crystal & symmetry & case & method & remark & result \\
\hline
hcp Ru(10-10) with a flat, clean surface & - & cut with its top layer 0.78 Å above the next, 92 Å² surface cell & r²SCAN & not checked against measurements & k∥-conserving fraction of electron reflection 1; fraction of electron reflection that is interband 0.47 \\
a-Hf$_2$Si$_2$O$_5$N$_2$ & - & reaction Si-N + H2O → Si-OH + H-N of one molecule with one Si-N bond, N bound to 3 Si is displaced from Si with 2 O and 2 N ligands, at a single representative 1.69 Å bond forming Si–N–Si angles of 120° and 151° & rev-vdW-DF2 on r²SCAN+rVV10 geometries & not checked against measurements; a learned potential made the glass; other bonds change too; the search is unsure in glasses with a metal & energy of the pre-reaction complex relative to the gas-phase molecule and the bare glass -1.38 eV \\
gaseous SnCl2(AsH3) & - & name: (arsine)dichlorotin & ωB97M-V without VV10//ωB97X-D3(BJ) & - & dipole moment 4.40 D \\
a-InZnO (In:Zn = 1:1) & - & O atom (bonded to 1 In and 3 Zn; 3.23 Å from the defect) at an O vacancy holding one H (charge -1; as H on metal; the missing O was bonded to 3 In and 1 Zn; nearest metals In at 1.7 Å, In at 2.3 Å, In at 2.5 Å, In at 2.5 Å and Zn at 3.5 Å) & r²SCAN & such values missed their lab check; a learned potential made the glass; it may ionize in a larger cell; metals trap two of the electrons, and in HSE06 such forms are almost never as stable as charge +1 & oxygen-17 quadrupolar coupling C_Q 3.16 MHz; quadrupole asymmetry parameter η 0.50 \\
NO adsorbed on the (110) facet of Mo$_3$Si with Si as the terminating layer & - & - & optB88-vdW//rev-vdW-DF2 & the same calculation in rev-vdW-DF2 missed its lab check & adsorption energy E$_{ads}$ (negative = bound) -2.32 eV; ΔE$_f$ (vs. NH$_3$(g), H$_2$O(g), H$_2$(g)) 1.78 eV \\
amorphous In-Ga-Zn oxide (In:Ga:Zn = 2:1:2) & - & Zn atom (with a share of the trapped electrons; neighbours O at 1.94, 1.99 and 2.03 Å; nearest metal In at 2.56 Å; 1.8 Å from the defect) at an O vacancy (charge 0; the missing O was bonded to 2 In and 2 Zn; nearest metals Zn at 1.8 Å, In at 1.9 Å, Zn at 2.2 Å, In at 2.5 Å and In at 2.9 Å) & LAK ΔSCF on r²SCAN geometries & not checked against measurements; a learned potential made the glass; it may ionize in a larger cell & ΔE$_B$(Zn 2p) with respect to the pristine-film Zn average -0.27 eV \\
non-resonant production of the P⁺/O⁻ ion pair by electron impact on gaseous PO & - & - & PBE0-D3(BJ)//ωB97X-D3(BJ) & not checked against measurements & thermochemical reaction threshold ΔE(0 K) 15.10 eV \\
gas-phase dissociation IrCp(CO)(NH3)⁺ → Ir(CO)(NH3)⁺ + Cp & - & - & ωB97M-V//ωB97X-D3(BJ) & not checked against measurements & fragmentation energy at 0 K 4.28 eV \\
a-InGaO (In:Ga = 1:1) & - & O atom (neighbours Ga at 1.84 Å (which has 4 O), In at 2.08 Å (5 O), In at 2.10 Å (5 O)), quenched sample no. 3, free of defects, convolved with a 1 eV broadening function, energies calibrated on the observed peak of ZnO & r²SCAN with half a core hole & such values missed their lab check; a learned potential made the glass & onset energy of the oxygen K-edge NEXAFS spectrum at the 0.25 Mb level 531.77 eV; center of gravity of the O K-edge absorption from 528 to 548 eV 539.05 eV; O K-edge XANES peak energy (peak 1 of 3) 533.2 eV; O K-edge NEXAFS peak energy (2nd peak out of 3) 539.1 eV; energy of the 3rd of 3 peaks in the O K-edge XAS spectrum 546.0 eV \\
bare copper(111) & - & bis(ethylcyclopentadienyl)ruthenium adsorbed, simulation cell cross-section 0.88 nm² & rev-vdW-DF2//r²SCAN+rVV10 & this method missed its lab check on desorption & non-dissociative adsorption energy (negative if bound) -0.88 eV \\
bare Mo(110) vs. amorphous Si$_3$N$_4$ (4.3 nm⁻² NH$_2$, 4.3 nm⁻² NH) & - & initial uptake of MoCl5 after the inhibitor pyrrole (100 Pa; a layer with a one-molecule gap in each cell wherever it stays), precursor pressure of 10 Pa & transition-state theory on rev-vdW-DF2//r²SCAN+rVV10 (no better than guessing on published processes) & this method missed its lab check on sticking probabilities; first steps on ideal surfaces, not a film's selectivity; one patch of a glass that a learned potential made; the limits are for a further step that takes 1 s or no time; the slab has a lower form; this approach missed its lab check on selectivity; uptake on Mo(110) is rough; uptake on Si3N4 is rough & lower bound on log10 of the ratio of uptake rates, Mo(110) to Si$_3$N$_4$, at 550 °C -0.9; upper estimate of log10 of the uptake rate on Mo(110) relative to Si$_3$N$_4$ at 550 °C 1.4 \\
gas-phase reaction IrF3 → IrF2 + F & - & - & CCSD(T)//PBE0-D3(BJ) & not checked against measurements; the program warned about an electronic state & bond strength as the dissociation enthalpy at T = 298 K 291.5 kJ mol⁻¹ \\
silicon & - & Ga at a substitutional site neighboring the C interstitial (Ga$_{\mathrm{Si}}$–C$_{\mathrm{i}}$), total magnetic moment 1 μB for q = 0 and 0 μB for q = -1, metastable configuration at q = 0 & r²SCAN & - & mass-weighted displacement ΔQ between charge states 0 and -1 0.95 amu^½ Å; largest atom displacement on changing charge state, 0/-1 0.11 Å \\
Lu-doped layered hexagonal GaN (41.7% of cation sites, layers held flat) & - & 0 GPa, Ga$_{28}$Lu$_{20}$N$_{48}$ quasirandom supercell, single configuration & r²SCAN+rVV10 & - & effective coordination number (ECN) of Ga 3.9; average bond distance of Ga to its bonded neighbors 2.006 Å; effective coordination number (ECN) of Lu 4.7; average bond distance of Lu to its bonded neighbors 2.218 Å; effective coordination number (ECN) of N 3.9; average bond distance of N to its bonded neighbors 2.078 Å \\
tetragonal molybdenum disilicide & I4/mmm & suspended (110)-oriented film, 1.13 nm in thickness,, 5 atomic layers thick, top surface covered by an ordered nitrogen overlayer at 5.6 atoms nm⁻², T = 300 K, current ∥ [1$\bar{1}$$\bar{1}$], from atomic-sphere projections & r²SCAN & - & relative contribution of adsorbed nitrogen to the ballistic conductance 3.7 %; ballistic conductance projected onto layer 1 from the top (Mo + Si), normalized to the total 21.5 %; ballistic conductance projected onto layer 2 from the top (Mo + Si), normalized to the total 7.0 %; ballistic conductance projected onto layer 3 from the top (Mo + Si), normalized to the total 7.1 %; ballistic conductance projected onto layer 4 from the top (Mo + Si), normalized to the total 8.1 %; ballistic conductance projected onto layer 5 from the top (Mo + Si), normalized to the total 52.5 % \\
non-crystalline In–Ga–Zn oxide with [In]:[Ga]:[Zn] = 1:1:4 & - & O atom (bonded to 1 In and 3 Zn; 3.48 Å from the defect) at an O vacancy (charge 0; the missing O was bonded to 4 Zn; nearest metals Zn at 1.5 Å, Zn at 1.8 Å, Zn at 1.9 Å, Zn at 3.2 Å and Zn at 3.3 Å) & r²SCAN & such values missed their lab check; a learned potential made the glass & oxygen-17 quadrupolar coupling C_Q 3.12 MHz; quadrupole asymmetry parameter η 0.39 \\
a-InGaO (In:Ga = 3:1) & - & O atom (bonded to 3 In; 3.76 Å from the defect) at an O vacancy holding one H (charge +1; as H on metal; the missing O was bonded to 4 In; nearest metals In at 2.1 Å, In at 2.2 Å, In at 2.3 Å, In at 3.0 Å and Ga at 3.3 Å) & r²SCAN & not checked against measurements; a learned potential made the glass; without the cell's charged background, about 0.2 eV higher per unit of positive charge; with the core hole its sign may differ & ΔE$_B$(O 1s, initial state) with respect to the pristine-film O average 0.14 eV; change in the atom's initial-state O 1s binding energy on introducing the defect 0.24 eV \\
uptake of Cl⁻ and H⁺ by [SnCl$_3$(OH)$_3$]²⁻ in water to form [SnCl$_4$(OH)$_2$]²⁻ with loss of H$_2$O & - & - & ωB97M-V/SMD//B3LYP-D4 with no outer waters and a literature proton hydration energy & not checked against measurements, and ωB97M-V/SMD's mean absolute error on binding constants is 8.1 log units & decimal logarithm of the equilibrium constant K at 25 °C 9.1; standard Gibbs free energy of reaction at 25 °C -52.2 kJ mol⁻¹ \\
polar o-Hf$_{0.5}$Zr$_{0.5}$O$_2$ with 6.25% of the cations replaced by Er and 1.56% of the O sites left vacant as compensation & - & ε$_{biax}$ = +2%, (111) film, one Hf$_{15}$Zr$_{15}$Er$_2$O$_{63}$ SQS, monodomain, axes: 1 long, 3 along P (P = 0 in fluorite) & r²SCAN+rVV10 & not checked against measurements & d$_{33}$,f along the film normal 0.20 pm/V \\
the aqueous equilibrium [MoO3(C2H3O2)]⁻ + C2H4O2 ⇌ [MoO3(C2H3O2)(C2H4O2)]⁻ & - & ligand, in any protonation state: acetate & DLPNO-CCSD(T)/CBS//B3LYP-D4 plus ωB97M-V/SMD solvation with no outer waters & not checked against measurements, and ωB97M-V/SMD's mean absolute error on binding constants is 8.1 log units & decimal logarithm of the equilibrium constant K at 25 °C -1.0 \\
individual Cs atom on substrate-free graphene with an isolated C monovacancy & - & - & rev-vdW-DF2 on r²SCAN+rVV10 geometries & the same calculation in r2SCAN+rVV10 missed its lab check & −ΔE$_{ads}$ at the most stable site, relative to the free atom 2.60 eV; saddle-point energy for passing through, measured from the free-atom limit 7.61 eV; energy at the most stable site relative to an adatom on the pristine sheet -1.07 eV; energy change from an adatom on the pristine sheet to the transition state for crossing the sheet 9.14 eV \\
substitutional fluorine impurity (F_O) in amorphous In-Ga-Zn-O of composition In:Ga:Zn = 1:3:6 & - & E$_F$ = E$_C$, μ = ½E(F$_2$) and ½E(O$_2$), site with original d(O–Ga) = 1.83 Å, d(O–Zn) = 2.04 Å, d(O–In) = 2.13 Å & HSE06 & a learned potential made the glass; not checked against measurements; one site in one model & defect formation energy, q = +1 -0.56 eV; defect formation energy, q = -1 0.31 eV \\
P-doped silica glass (PSG, atomic P/Si = 1/8, Si$_{32}$P$_4$O$_{74}$ supercell) & - & reaction P-O + NH3 → P-NH2 + H-O of one molecule with one P-O bond, average of 3 typical bonds & r²SCAN+rVV10 & this method missed its lab check on reaction energies; the glass is a bond-switching model & energy of reaction from the separated gas molecule and glass, negative when energetically favored 0.23 eV \\
T-phase (P42/nmc) Hf$_{0.5}$Zr$_{0.5}$O$_2$ (101) film with 5 layers of metal ions and vacuum on both sides & - & 3.6 x 3.6 x 5.2 Å reference cell for hkl, interleaved Hf and Zr planes, uncovered surfaces & r²SCAN+rVV10 & not checked against measurements & average bond length of 3-fold coordinated surface O 2.23 Å; average Bader charge of surface O_3c -1.34 e; average bond length of 4-fold coordinated surface O 2.20 Å; average Bader charge of surface O_4c -1.33 e \\
amorphous SiO$_2$ film surface with an areal OH density of 4.1/nm² & - & H2 adsorbed on a full inhibitor layer of benzotriazole (bound by benzotriazole + OH* → C6H4N3* + H2O; 2.1 per nm²), simulation cell cross-section 1.45 nm² & ωB97M-V//r²SCAN+rVV10 & r2SCAN+rVV10 missed its lab check on layers' densities and losses; one patch of a glass that a learned potential made; the slab has a lower form & non-dissociative adsorption energy (negative if bound) -0.09 eV \\
GaEt3 adsorbed on chlorinated monoclinic HfO2(-111), with 2.3 terminal Cl and 6.9 bridging Cl per nm² & - & coverage 0.76 per nm², intact & rev-vdW-DF2//r²SCAN+rVV10 & not checked against measurements & adsorption energy (negative if bound) -0.63 eV \\
SiCl(CH3)3 adsorbed on W(110) & - & - & rev-vdW-DF2 & - & minimum adsorbate–surface Cl–W distance 2.66 Å; longest C-Si bond length in the adsorbate 1.87 Å; Si–Cl bond distance in the adsorbate 2.17 Å \\
amorphous In-Ga-Zn oxide (In:Ga:Zn = 2:2:1) & - & Zn atom (neighbours O at 1.92, 1.94, 1.97 and 1.99 Å; nearest metal Ga at 3.16 Å; 2.46 Å from the defect) at interstitial H (charge +1; as a hydroxyl; nearest metals Zn at 2.5 Å, Zn at 2.7 Å, Ga at 2.8 Å, In at 2.8 Å and In at 2.9 Å) & LAK ΔSCF on r²SCAN geometries & not checked against measurements; a learned potential made the glass; without the cell's charged background, about 0.2 eV higher per unit of positive charge & ΔE$_B$(Zn 2p) with respect to the pristine-film Zn average -0.25 eV \\
gas-phase dissociative ionization e⁻ + Ta(NtBu)(NH2)2 → Ta(NtBu)(NH2) + NH2⁺ + 2 e⁻ & - & - & PBE0-D3(BJ)//ωB97X-D3(BJ) & not checked against measurements & thermochemical reaction threshold ΔE(0 K) 15.60 eV \\
fcc Ir(111) under a thin melt-quenched SiO2 layer & - & layer of 38 atoms per nm², mean of 2 samples, 102 Å² surface cell & PBEsol with spin–orbit coupling + Boltzmann transport & the same calculation in r2SCAN missed its lab check; a learned potential made the layer & diffuse scattering fraction 1 - p (0 for specular scattering) 0.815; one surface's contribution to (ρ − ρ$_0$)d in a thick film 5.08 μΩ cm nm \\
H-saturated 4H-SiC(0001) with single-bilayer steps & - & reaction SiH2(g) + H* → SiH3* (insertion in a surface bond) at a surface C atom at a step's edge, periodic surface cell, 2.62 nm² & transition-state theory on rev-vdW-DF2//r²SCAN+rVV10 & not checked against measurements; a barrierless path may exist; a structure isn't fully relaxed & log10 of the rate in s⁻¹ per unoccupied site for gas-phase reactant at 1 Torr crossing the barrier at 1100 °C 1.2; log10 of the rate in s⁻¹ per unoccupied site for gas-phase reactant at 1 Torr crossing the barrier at 1350 °C 1.5; log10 of the rate in s⁻¹ per unoccupied site for gas-phase reactant at 1 Torr crossing the barrier at 1600 °C 1.8 \\
Sr-doped monoclinic HfO$_2$ (P21/c) with Sr on 3.12% of cation sites and charge-compensating vacancies on 1.56% of O sites & - & in-plane cell vectors of the polar phase's (111) plane scaled by -1% biaxial strain, own orientation of lowest energy, one special quasi-random Hf$_{31}$SrO$_{63}$ cell & r²SCAN+rVV10 & the monoclinic phase is strongly distorted & average QTAIM atomic charge of Sr 1.59 e; average QTAIM atomic charge of Hf 2.72 e; average QTAIM atomic charge of O -1.37 e \\